Calculated properties

[RPBE] Nb2LaCsO7 (space group P4/mmm), uniaxially strained by -2% along [100]: electron effective mass = 0.51 mₑ